Hg2InBi5 (Cm, monoclinic) was studied in r²SCAN+rVV10, where its single-crystal elastic constant C46 equals -0.5 GPa.
Within r²SCAN + spin-orbit coupling, Zr6FeZn2 (P-62m) is found to have a magnetocrystalline anisotropy K of 0.078 MJ/m³ and a magnetic anisotropy energy (MAE) of 0.086 meV per magnetic atom.
Within DFT-r2SCAN, Rb2K2Hg2O (C2/m, monoclinic) is found to have an electric field gradient (EFG) V_zz at mercury nuclei of 5.50 ×10²¹ V/m², an EFG asymmetry parameter η at the Hg site of 0.84, a magnitude of C_Q(Hg) of 51.4 MHz and a highest-frequency Hg NQR line of 28.6 MHz.
Sc2VAl3 (R-3m) was studied in r²SCAN + spin-orbit coupling, where its magnetocrystalline anisotropy K equals 0.0034 MJ/m³ and its magnetic anisotropy energy (MAE) equals 0.0023 meV per magnetic atom.